At the DFT-PBEsol level, a (100) slab of LaTiAlGe2 (space group I-4m2) (4.1 Å thin film) shows an ionization energy of 4.52 eV.
At the DFT-HSE06 level, P substituting for O in a sheet of MoTlOCl4 (1 in 4) shows an ionization energy of 7.34 eV.
At the DFT-HSE06 level, a (100) slab of TlSe-type InGaTe2 (12.4 Å thin film) shows an ionization energy of 5.36 eV.
At the vdW-DF-cx level, a (100) slab of BaMgY2O5 (space group Immm) (3.8 Å thin film) shows an ionization energy of 4.07 eV.
At the DFT-HSE06 level, a (11-20) slab of In4P3Sb (space group R3m) (10.7 Å thin film) shows an ionization energy of 5.19 eV.
At the DFT-PBEsol level, a (110) slab of Ba2Hf3O8 (space group C2/m) (17.1 Å thin film) shows an ionization energy of 4.97 eV.
According to vdW-DF3-opt2, the (110) surface of Cs2KRhF6 (space group Fm-3m) (9.6 Å film) has an ionization energy of 4.58 eV.
According to HSE12, a (100) slab of tetragonal barium peroxide (20.8 Å thin film) has an ionization energy of 4.57 eV.
At the DFT-HSE06 level, a (10-10) slab of CdGa2HfO6 (space group P-3m1) (11.9 Å thin film) shows an ionization energy of 6.50 eV.
At the DFT-r2SCAN level, the (100) surface of BaGeO3 (space group P212121) (6.8 Å film) shows an ionization energy of 5.60 eV.
According to rev-vdW-DF2, a 2D sheet of bismuth selenobromide (space group P63mc) (1 ML) (remark: doubtful) has an ionization energy of 6.71 eV.
At the HISS+SOC level, a (101) slab of Sr2SbBr (space group I41/amd) (11.6 Å thin film) shows an ionization energy of 3.36 eV.
According to DFT-HSE06, a (110) slab of Tl4ZrTe4 (space group C2/m) (4.0 Å thin film) has an ionization energy of 4.56 eV.
According to DFT-HSE06, a (10-10) slab of rubidium nickel tribromide (space group P63/mmc) (18.8 Å thin film) (remark: not the ground state) has an ionization energy of 6.20 eV.
According to DFT-HSE06, a slab cut parallel to the (100) plane of KGeF3 (~14 Å thick, indexed on the ordered crystal's axes, outermost K replaced by Na) has an ionization energy of 6.61 eV.
At the DFT-HSE06 level, the (11-20) surface of PbMn2Cl6 (space group P-31m) (12.9 Å film) shows an ionization energy of 7.38 eV.
According to DFT-r2SCAN, a (100) film of Cs2MoOF5 (about 10 Å thick ({110} on the underlying cubic axes)) has an ionization energy of 4.85 eV.
In the lab, SiC (cubic, F-43m) shows an ionisation energy of 7 eV (photoemission threshold). According to HISS, a 2D sheet of silicon carbide (space group R3m) (1 ML) has an ionization energy of 5.73 eV.
At the r2SCAN+rVV10+SOC level, a 2D sheet of Bi2SbGaTe6 (space group Pm) (1 ML) (remark: doubtful) shows an ionization energy of 5.13 eV.
According to DFT-PBEsol, a (010) slab of Ca6SeTe5 (space group C2/m) (6.6 Å thin film) has an ionization energy of 4.04 eV.
At the DFT-r2SCAN level, a (11-20) slab of CaZnSbH (space group R-3m) (8.6 Å thin film) shows an ionization energy of 4.49 eV.
At the DFT-PBEsol level, a slab cut parallel to the (11-20) plane of InAl2NAs2 (~8 Å thick, indexed on the ordered crystal's axes, outermost As replaced by Sb) shows an ionization energy of 5.15 eV.
According to MS1, a slab cut parallel to the (100) plane of KNa2VSe4 (roughly 11 angstroms thick, using the ordered phase's crystallographic axes) has an ionization energy of 5.75 eV.
According to DFT-HSE06, a (010) slab of Ca2ZrO4 (space group Pbam) (19.6 Å thin film) has an ionization energy of 5.78 eV.
According to r2SCAN+D3(BJ), a sheet of TaMoSe4 (space group Cm) (2 layers) has an ionization energy of 5.39 eV.
At the DFT-r2SCAN level, a (11-20) slab of Na3LuCl6 (space group R-3) (14.0 Å thin film) shows an ionization energy of 7.38 eV.
At the DFT-PBEsol level, a (311) slab of K2Pt (space group Fm-3m) (11.3 Å thin film) shows an ionization energy of 2.91 eV.
At the DFT (LDA) level, a (001) slab of TeSe (space group P212121) (11.2 Å thin film) shows an ionization energy of 4.87 eV.
At the DFT-PBEsol level, a (010) slab of SrYAgSTe2 (space group Cmcm) (7.1 Å thin film) shows an ionization energy of 3.67 eV.
According to sX-LDA, a (010) slab of Mg5SSe4 (space group Immm) (10.8 Å thin film) has an ionization energy of 5.83 eV.
At the DFT-HSE06 level, a (001) slab of zirconium tetrafluoride (space group P21/c) (11.5 Å thin film) shows an ionization energy of 11.62 eV.
At the DFT-PBEsol level, a (110) slab of Zn2SnSiN4 (space group Pmn21) (8.4 Å thin film) shows an ionization energy of 4.83 eV.